Computed values

We ran r²SCAN+rVV10 on the reaction Ni(CO)4 → Ni(CO)3* + CO* (dissociative adsorption) on clean (0001) surface of Ru (surface supercell of 1.01 nm²) (remark: other bonds change too) and found that its Bader charge of the reacting Ru atom at the transition state is 0.07 e, its Bader charge of the reacting Ni atom at the transition state is 0.46 e and its Bader charge of the reacting C atom at the transition state is 0.80 e.